golden rule with model ε(q) on k·p from HSE with spin-orbit coupling, exact exchange interpolated by composition gives GaInAsSb under −2% strain a log10 of the direct electron-electron-hole Auger recombination coefficient of -25.65 cm⁶/s and a log₁₀ of the direct h-h-e Auger–Meitner coefficient Cp of -27.32 cm⁶/s.

r²SCAN+rVV10 predicts that Cu3K3S2Se (Cmcm) has a D_calc of 3.80 g/cm^3, an E_hull (compound itself excluded from the hull) of 20 meV/atom and an energy of cohesion of 3.50 eV/atom.

hybrid DFT (HSE06) predicts that O5P2Pr4Zn2 (R-3m) (remark: 4f levels left out) has a calculated energy band gap of 1.99 eV.

DFT (r2SCAN) predicts that CsF3Sr (R-3c) has a formation energy from the elements of -3.67 eV/atom.

r²SCAN+rVV10, against HSE06's band edges gives a K substitutional on Ba in Ba2Se4Si (Pnma) a dopant acceptor ionisation energy from the valence-band edge of 0.59 eV and a depth of the deepest CTL from the closest band edge of 0.59 eV.

DFT (r2SCAN) predicts that F6HfNa2 (P-1) has a magnetic moment of 0.00 μ_B/atom.

LDA predicts that +2.5%-strained Si-polar 3C-SiC(111) with adsorbed fluorine (remark: counted from the hydrogen-terminated face) has a surface stress change of 0.267 N/m.

DFT (PBEsol) predicts that GaIrSn (F-43m) has a formation energy from the elements of -0.28 eV/atom.

r²SCAN+rVV10 predicts that HfI2Lu2O4 (I4/mmm) has a volume of 18.3 Å³ per atom.

r²SCAN+rVV10 gives the (10-12) surface of Ti2AlN (P63/mmc) a work function Φ of 3.70 eV.

HSE06, with the vacuum from r²SCAN+rVV10 gives the (100) surface of PbVO3Cl (P21/c) a HSE06 ionization potential of 8.05 eV and an E_vac − E_CBM (HSE06, most stable face) of 5.25 eV.

PBE-D3(BJ) gives ATO-framework SiO2 at T = 355 K and P = 4 bar an energy relative to the quartz analog of 8.5 kJ/mol per T.